DFT results

AM05 predicts that the (110) surface of Ag4Zn5Al (P4/mmm) (7.9 Å film) (remark: doubtful: it includes the strain energy of another functional's geometry) has an E_surf of 1.36 J m-2.

HSE06 hybrid DFT gives the Bi1 O6 Pb2 Sc1(010) surface (No. 14) (8.8 Å thick film) an ionization potential (IP) of 6.53 eV.

r2SCAN+rVV10 gives the Ni1 Ru1 Si3 W1(11-20) surface (No. 160) (5.8 Å thick film) a vacuum work function of 4.72 eV.

SOGGA predicts that neutral interstitial La in La4 Ni1 Pd1 (No. 124) (24-atom host supercell, chemical potentials taken from the elemental phases) (remark: doubtful: it includes the strain energy of another functional's geometry) has an energy of formation of 0.98 eV.

HSE06 hybrid DFT gives the As2 Cd2 K1 Rb1(11-20) surface (No. 164) (9.0 Å thick film) an EA of 2.77 eV.

r2SCAN meta-GGA predicts that Ni on the Zn site (site 2 of 2) in Ge1 Mg1 Rh4 Zn2 (No. 123) (1 of 8 replaced) has a ΔE_sub of 1.34 eV.

HISS gives the Ga3 In1(100) surface (No. 139) (4.1 Å thick film) (remark: doubtful: it includes the strain energy of another functional's geometry) an E_surf of 0.61 J m-2.

DFT (PBEsol) gives La on the Gd site (6-fold site) in Gd7 I12 Ru1 (No. 148) (1 of 14 replaced) (remark: doubtful) a total magnetization of the cell of 93.75 μB and a maximum local spin moment of 6.993 μB.

HSE06 hybrid DFT predicts that S on the O site in Fe1 La2 Li1 O6 (No. 148) (1 of 24 replaced) (remark: not the ground state; doubtful: it includes the strain energy of another functional's geometry) has a ΔE_sub of 3.59 eV.

PET-MAD-S 1.6 (machine-learned potential) gives Ca3Zn3Cd (Imm2) an isotropic aggregate V_S of 2.044 km/s and a Θ_D (elastic) of 232.2 K.

HSE06 hybrid DFT predicts that Zr on the Ti site (site 1 of 2) in Bi1 N2 S1 Ti4 (No. 187) (1 of 16 replaced) has a ΔE_sub of 0.03 eV.

DFT (PBEsol) gives As1 Au1 O4 (No. 82) (remark: doubtful) a harmonic average of the effective mass of holes over crystal directions of 3.644 m₀.